Relaxed structures from a DFT study of the reaction O-H* + InMe2(dmp) → O-InMe2* + NMe2Pr (first ligand exchange; dmp = 3-dimethylaminopropyl) on hydroxylated bixbyite In2O3(111), with 3.4 bridging OH per nm²

They can include metastable forms and reference structures, such as a clean host or a free molecule. Learned potentials proposed many of the starting structures, and made any amorphous part.

A slab (C2H17In49O78), relaxed in r2SCAN+rVV10 with the first 49 atoms held:
146
Lattice="14.3236 0 0 -7.1618 12.4046 0 0 0 30" pbc="T T F"
H 4.276 0.312 6.001
H 11.913 3.546 6
H 5.291 8.563 6
H 0.086 6.326 6.257
H -1.729 9.163 6.256
H 1.632 9.319 6.257
O 4.125 0.157 6.938
O 12.12 3.493 6.937
O 5.232 8.755 6.94
O -0.043 6.332 7.211
O 1.694 9.202 7.21
O -1.659 9.272 7.21
O 3.449 5.996 7.622
O -3.697 6.417 7.621
O 0.241 12.394 7.621
O 8.838 3.029 7.812
O 5.363 3.233 7.812
O 7.277 6.14 7.812
O 10.528 0.131 7.859
O 2.008 3.218 7.858
O 8.942 9.053 7.859
In -1.904 5.331 8.169
In 3.492 8.091 8.17
In -1.595 11.385 8.169
In 3.666 1.933 8.328
In 7.031 1.986 8.265
In 10.812 2.209 8.328
In 9.084 5.096 8.264
In 5.364 5.319 8.264
In 7 8.26 8.328
In -0.003 8.269 8.389
In 1.7 5.216 8.525
In -3.497 8.32 8.525
In 1.79 11.269 8.525
In 0.347 2.245 8.673
In -5.394 10.978 8.673
In 5.04 11.583 8.672
O 1.87 0.644 8.817
O 12.826 1.298 8.816
O 6.782 10.46 8.818
O -0.257 4.351 9.133
O 3.517 10.007 9.134
O -3.268 10.448 9.133
O 5.279 0.783 9.196
O 11.002 4.181 9.196
O 5.197 7.437 9.195
O -1.653 7.294 9.305
O 1.667 7.327 9.305
O -0.021 10.185 9.306
O 7.325 2.225 10.342
O 5.451 4.941 10.329
O 8.722 5.186 10.34
O 10.541 1.832 10.547
O 3.472 2.351 10.524
O 7.452 8.205 10.523
O 1.942 4.887 10.683
O -3.899 8.278 10.695
O 1.955 11.654 10.706
O 0.299 2.03 10.837
O -5.55 11.139 10.834
O 5.263 11.645 10.841
In 12.548 1.351 11.148
In 2.047 0.869 11.172
In 5.387 1.31 11.187
In 10.496 4.033 11.211
In 5.567 7.081 11.214
In 6.894 10.179 11.173
In 0.002 4.147 11.303
In -3.578 10.336 11.315
In 3.58 10.333 11.315
In 7.16 4.117 11.373
In 1.779 6.927 11.449
In 0.264 10.487 11.429
In 8.772 1.185 11.537
In 3.814 4.23 11.462
In 8.905 6.977 11.465
In -2.061 7.389 11.461
O -0.292 6.26 11.768
O 1.849 9.035 11.769
O -1.586 9.542 11.796
O -1.925 3.402 11.92
O 5.196 9.047 11.968
O -3.268 12.392 11.954
O 6.85 0.048 12.088
O 10.837 5.918 12.131
O 3.757 6.437 12.124
O 5.592 3.04 12.385
O 8.887 3.258 12.402
O 6.995 6.017 12.375
O 1.619 0.972 13.309
O 12.674 0.969 13.262
O 7.256 10.459 13.274
O 0.275 3.967 13.469
O 3.311 4.089 13.462
O 9.027 7.466 13.467
O -3.874 10.181 13.475
O 3.55 10.671 13.464
O 9.054 0.739 13.642
O 1.487 6.994 13.795
O -1.86 7.622 13.794
In 2.103 9.085 13.925
In -0.342 6.038 13.953
In -1.781 9.68 13.974
O 0.374 10.265 13.958
In -1.669 3.07 14.083
In -3.744 12.34 14.111
In 7.115 0.09 14.206
In 5.38 9.482 14.159
In 7.139 12.37 14.235
In 3.496 6.079 14.329
In 10.652 6.333 14.331
In 10.955 0.18 14.43
In 1.872 2.937 14.467
In 8.952 2.942 14.493
In 5.184 3.2 14.453
In 7.276 6.293 14.451
In 8.754 9.286 14.454
O -1.996 5.066 14.774
O 3.783 8.166 14.767
O -1.859 11.618 14.784
O 6.999 2.14 14.887
O 8.944 5.038 14.891
O 5.453 5.256 14.892
O 3.653 1.844 15.029
O 10.904 2.296 14.951
O 6.92 8.295 15.043
O 5.551 11.403 15.306
O 0.014 1.966 15.377
O -5.453 11.4 15.399
O 2.163 4.803 15.683
O -4.081 8.128 15.684
H -0.168 1.955 16.325
H 2.357 11.249 16.322
H -5.394 11.52 16.353
O 2.981 11.979 16.373
H 2.295 4.791 16.635
H -4.199 7.994 16.629
H 3.923 8.841 17.312
In 4.857 11.387 17.348
H 12.307 1.662 17.429
H 5.643 8.824 17.68
C 4.699 9.32 17.91
C 12.693 0.891 18.101
H -0.54 0.935 18.153
H 4.477 9.203 18.97
H 12.306 1.087 19.101

A slab (C2H17In49O78), relaxed in r2SCAN+rVV10 with the first 49 atoms held:
146
Lattice="14.3236 0 0 -7.1618 12.4046 0 0 0 30" pbc="T T F"
H 4.276 0.312 6.001
H 11.913 3.546 6
H 5.291 8.563 6
H 0.086 6.326 6.257
H -1.729 9.163 6.256
H 1.632 9.319 6.257
O 4.125 0.157 6.938
O 12.12 3.493 6.937
O 5.232 8.755 6.94
O -0.043 6.332 7.211
O 1.694 9.202 7.21
O -1.659 9.272 7.21
O 3.449 5.996 7.622
O -3.696 6.416 7.621
O 0.241 12.394 7.621
O 8.838 3.029 7.812
O 5.363 3.233 7.812
O 7.277 6.14 7.812
O 10.528 0.13 7.859
O 2.008 3.218 7.858
O 8.942 9.052 7.859
In -1.904 5.331 8.169
In 3.492 8.091 8.17
In -1.595 11.385 8.169
In 3.666 1.933 8.328
In 7.031 1.986 8.265
In 10.812 2.209 8.328
In 9.084 5.096 8.264
In 5.364 5.319 8.264
In 7 8.26 8.328
In -0.003 8.269 8.389
In 1.7 5.216 8.525
In -3.497 8.32 8.525
In 1.79 11.269 8.525
In 0.347 2.245 8.673
In -5.394 10.978 8.673
In 5.04 11.583 8.672
O 1.87 0.644 8.817
O 12.826 1.298 8.816
O 6.782 10.46 8.818
O -0.257 4.351 9.133
O 3.517 10.007 9.134
O -3.268 10.448 9.133
O 5.279 0.783 9.196
O 11.002 4.181 9.196
O 5.198 7.437 9.195
O -1.653 7.294 9.305
O 1.667 7.327 9.305
O -0.021 10.185 9.306
O 7.325 2.227 10.339
O 5.449 4.94 10.328
O 8.722 5.187 10.338
O 10.542 1.833 10.547
O 3.473 2.35 10.525
O 7.452 8.205 10.521
O 1.941 4.888 10.684
O -3.901 8.276 10.693
O 1.956 11.652 10.706
O 0.299 2.03 10.838
O -5.55 11.14 10.833
O 5.263 11.647 10.843
In 12.548 1.353 11.149
In 2.048 0.869 11.173
In 5.388 1.309 11.187
In 10.497 4.034 11.209
In 5.565 7.08 11.213
In 6.895 10.179 11.17
In 0.001 4.148 11.305
In -3.579 10.335 11.312
In 3.579 10.331 11.316
In 7.158 4.118 11.367
In 0.267 10.482 11.438
In 8.771 1.183 11.532
In 3.812 4.23 11.463
In 1.78 6.931 11.452
In 8.904 6.978 11.463
In -2.061 7.389 11.459
O -0.291 6.26 11.77
O 1.861 9.033 11.774
O -1.592 9.539 11.786
O -1.927 3.401 11.924
O 5.197 9.047 11.965
O -3.268 12.391 11.953
O 6.853 0.053 12.086
O 10.838 5.918 12.131
O 3.758 6.432 12.124
O 5.595 3.039 12.387
O 8.885 3.26 12.392
O 6.995 6.018 12.373
O 1.621 0.971 13.31
O 12.676 0.975 13.269
O 7.259 10.458 13.27
O 0.273 3.966 13.473
O 3.31 4.084 13.463
O 9.028 7.467 13.464
O -3.875 10.182 13.473
O 3.553 10.673 13.465
O 9.061 0.744 13.639
O 1.486 7.001 13.8
O -1.862 7.622 13.792
In 2.103 9.099 13.943
O 0.365 10.263 13.9
In -0.34 6.041 13.955
In -1.784 9.679 13.966
In -1.673 3.075 14.089
In -3.739 12.338 14.11
In 7.127 0.076 14.206
In 5.383 9.475 14.151
In 7.142 12.366 14.235
In 3.493 6.076 14.327
In 10.652 6.336 14.329
In 10.964 0.179 14.42
In 7.273 6.294 14.449
In 1.872 2.934 14.467
In 8.948 2.952 14.475
In 5.186 3.194 14.454
In 8.754 9.285 14.452
O -1.995 5.069 14.779
O 3.788 8.161 14.756
O -1.853 11.614 14.784
O 7.007 2.132 14.898
O 8.942 5.041 14.892
O 5.454 5.25 14.891
O 3.655 1.841 15.031
O 10.893 2.306 14.966
O 6.922 8.293 15.041
O 5.554 11.384 15.3
O 0.017 1.961 15.381
O -5.453 11.398 15.4
O 2.166 4.801 15.682
O -4.083 8.127 15.683
H -0.147 1.945 16.332
H -5.393 11.515 16.354
O 3.023 12.024 16.377
H 2.291 4.799 16.635
H -4.201 7.994 16.628
H 9.842 0.417 16.794
H 4.095 8.784 17.091
In 4.887 11.353 17.34
H 12.454 1.623 17.58
C 4.613 9.301 17.899
H 5.581 8.822 18.047
H -0.38 0.779 18.11
C 12.851 0.786 18.162
H 4.033 9.228 18.819
H 12.576 0.933 19.206

A slab (C2H17In49O78), relaxed in r2SCAN+rVV10 with the first 49 atoms held:
146
Lattice="14.3236 0 0 -7.1618 12.4046 0 0 0 30" pbc="T T F"
H 4.276 0.312 6.001
H 11.913 3.546 6
H 5.291 8.563 6
H 0.086 6.326 6.257
H -1.729 9.163 6.256
H 1.632 9.319 6.257
O 4.125 0.157 6.938
O 12.12 3.493 6.937
O 5.232 8.755 6.94
O -0.043 6.332 7.211
O 1.694 9.202 7.21
O -1.659 9.272 7.21
O 3.449 5.996 7.622
O -3.697 6.417 7.621
O 0.241 12.394 7.621
O 8.838 3.029 7.812
O 5.363 3.233 7.812
O 7.277 6.14 7.812
O 10.528 0.131 7.859
O 2.008 3.218 7.858
O 8.942 9.053 7.859
In -1.904 5.331 8.169
In 3.492 8.091 8.17
In -1.595 11.385 8.169
In 3.666 1.933 8.328
In 7.031 1.986 8.265
In 10.812 2.209 8.328
In 9.084 5.096 8.264
In 5.364 5.319 8.264
In 7 8.26 8.328
In -0.003 8.269 8.389
In 1.7 5.216 8.525
In -3.497 8.32 8.525
In 1.79 11.269 8.525
In 0.347 2.245 8.673
In -5.394 10.978 8.673
In 5.04 11.583 8.672
O 1.87 0.644 8.817
O 12.826 1.298 8.816
O 6.782 10.46 8.818
O -0.257 4.351 9.133
O 3.517 10.007 9.134
O -3.268 10.448 9.133
O 5.279 0.783 9.196
O 11.002 4.181 9.196
O 5.197 7.437 9.195
O -1.653 7.294 9.305
O 1.667 7.327 9.305
O -0.021 10.185 9.306
O 7.326 2.243 10.324
O 5.459 4.949 10.327
O 8.714 5.217 10.334
O 10.563 1.847 10.532
O 3.484 2.335 10.516
O 7.442 8.205 10.535
O 1.937 4.886 10.686
O -3.914 8.278 10.689
O 1.961 11.648 10.687
O 0.294 2.024 10.849
O -5.563 11.139 10.848
O 5.265 11.649 10.848
In 2.057 0.877 11.186
In 5.422 1.272 11.203
In 12.545 1.346 11.176
In 10.517 4.048 11.211
In 5.557 7.07 11.21
In 6.888 10.184 11.171
In 0.016 4.133 11.329
In -3.585 10.331 11.311
In 3.575 10.34 11.311
In 7.171 4.129 11.367
In 3.82 4.21 11.428
In 1.768 6.936 11.444
In 8.768 1.198 11.465
In 8.899 6.985 11.469
In -2.067 7.395 11.451
In 0.266 10.489 11.453
O -0.304 6.249 11.767
O 1.889 9.031 11.771
O -1.607 9.53 11.77
O 5.193 9.039 11.94
O -3.26 12.377 11.94
O -1.915 3.391 11.964
O 6.884 0.046 12.132
O 10.835 5.932 12.134
O 3.743 6.427 12.119
O 5.629 3.026 12.366
O 8.901 3.331 12.378
O 6.947 6.007 12.42
O 12.664 0.945 13.319
O 1.66 0.985 13.321
O 7.181 10.479 13.32
O 3.373 4.04 13.416
O 9.143 0.841 13.465
O 0.299 3.976 13.534
O 9.001 7.475 13.469
O -3.891 10.191 13.486
O 3.615 10.67 13.485
O 1.446 6.999 13.807
O -1.89 7.628 13.8
O 0.364 10.204 13.801
In -0.385 6.046 13.943
In -1.775 9.691 13.949
In 2.109 9.104 13.952
In -1.666 3.051 14.129
In 5.36 9.412 14.103
In -3.687 12.337 14.101
In 0.019 0.012 14.216
In 3.402 6.043 14.278
In 10.636 6.341 14.332
In 0.175 12.399 14.327
In 8.978 2.942 14.45
In 5.244 3.11 14.422
In 10.849 0.176 14.467
In 7.281 6.28 14.476
In 8.741 9.293 14.469
In 1.953 3.023 14.577
O 3.784 8.126 14.719
O -2.024 5.053 14.775
O -1.787 11.612 14.764
O 7.07 2.106 14.888
O 8.948 5.039 14.905
O 3.694 1.81 15.031
O 10.906 2.265 15.044
O 5.464 5.18 15.06
O 6.897 8.286 15.055
O 0.059 1.963 15.421
O -5.502 11.392 15.412
O 5.473 11.465 15.403
O -4.133 8.113 15.701
O 1.938 11.883 15.689
O 2.574 4.746 15.82
H -0.095 1.967 16.372
H 5.529 11.338 16.356
H -5.423 11.51 16.365
H -4.245 7.978 16.646
H 1.873 12.018 16.638
In 4.305 4.933 17.066
H 5.074 7.517 17.304
H 4.378 2.219 17.428
H 6.036 2.833 17.391
H 3.331 7.419 17.59
C 5.029 3.021 17.77
C 4.291 6.956 17.816
H 5.068 3.033 18.86
H 4.464 6.981 18.892
